First-principles data

rhombohedral Cs2SrC2O6 (R-3m); the Bethe-Salpeter equation for an X-ray absorption spectrum (on r²SCAN's bands); BSE-calculated cross-section σ at the first peak of the carbon K-edge NEXAFS spectrum 8.70 Mb
rhombohedral Rb2BaC2O6 (R-3m); BSE on r²SCAN; linear dichroism at the O 1s absorption edge 5.74 Mb; BSE core-exciton binding energy of the first O K-edge peak 2.7 eV
Hf2TaB6 (P6/mmm); Eliashberg theory (on r²SCAN's linear response, with PBEsol's spin-orbit correction); Sommerfeld coefficient γ (r2SCAN, SOC-corrected where applicable) 5.45 mJ/(mol K²); Tc (anisotropic Eliashberg, r2SCAN, any SOC correction included) 0.4 K; electron-phonon coupling constant λ 0.37; superconducting transition temperature from isotropic Eliashberg theory 0.3 K; defect-free London length λL 33 nm; r2SCAN superconducting coherence length in the clean limit, including any spin-orbit correction 3147 nm
rhombohedral As2Te3; HSE06; calculated minimum direct band gap 0.56 eV [experimental value: As2Te3 (C2/m): band gap 1.0 eV (298 K)]
tetragonal Mo4GdNa5O16 (I4_1/a); r²SCAN+U; formation energy from the elements -2.32 eV/atom
tetragonal Ga3CuAs2Te2 (P-4m2); HSE06; calculated minimum direct band gap 0.86 eV; calculated band gap in the presence of spin-orbit coupling 0.68 eV
PbAl2O4 (Ama2); HSE06; formation energy from the elements -2.56 eV/atom
(1 1 1)-oriented cubic ZnSc3O surface (Pm-3m); r²SCAN; surface energy per unit area 1.56 J/m^2